At the B3LYP level, monoclinic ordered KBa0.5Sr0.5I3 [C2/m, no. 12] (remark: doubtful: it includes the strain energy of another functional's geometry) shows an energy relative to the composition-weighted average of KSrI3 and KBaI3 in their Cmcm forms of -0.201 meV/atom.